Computed values

rev-vdW-DF2 predicts that the reaction RuH2(PF3)4(g) + SiH3N(CH3)2(g) → RuSi(s) + 4 PF3(g) + CH3NCH2(g) + 3 H2(g) (remark: this method missed its lab check, putting depositions too far uphill) has a ZPE-uncorrected reaction energy (electronic energies only) of 2.22 eV, a free energy of reaction, ΔG<sub>r</sub>, at 200 °C and a partial pressure of 1 bar for each gas of -2.32 eV, a free energy of reaction, ΔG<sub>r</sub>, at 300 °C and a partial pressure of 1 bar for each gas of -3.15 eV and a free energy of reaction, ΔG<sub>r</sub>, at 400 °C and a partial pressure of 1 bar for each gas of -3.98 eV.

r2SCAN+rVV10 gives the reaction Sn (second layer) + Ge (top layer) → Sn (top layer) + Ge (second layer) (direct exchange between the top two layers; the two bonded atoms swap places directly, with no adatom or vacancy to help) on Ge(001)-(2×1)-H surface (2.56 nm² cell) (remark: not checked against measurements) a reaction energy of 0.04 eV.

r2SCAN+rVV10 gives a short-circuited Rh(110)/Hf<sub>0.5</sub>Zr<sub>0.5</sub>O<sub>2</sub>(001)/Rh(110) capacitor with a polar Pca2_1 film (8 cation planes thick, ordered alloy, fcc Rh strained to fit the film, abrupt single-domain model, polarization counted from cubic fluorite) (remark: the same calculation in HSE06 missed its lab check) an E<sub>C</sub> − E<sub>F</sub> at the interface that the polarisation points away from of 2.39 eV, a Schottky barrier for electrons Φ<sub>Bn</sub> (P toward the contact) of 2.49 eV, a p-type SBH (polarization away from the interface) of 2.22 eV and a hole Schottky barrier height with polarization pointing toward the interface of 2.11 eV.

r2SCAN+rVV10 gives sphalerite-type AlN with Zr occupying 6.25% of the cation sublattice and compensating vacancies occupying 2.08% of it (stress-free, one quasi-random Al44Zr3N48 cell) (remark: not checked against measurements) an energy difference from the wurtzite phase, E − E<sub>wurtzite</sub> of 61.8 meV per formula unit.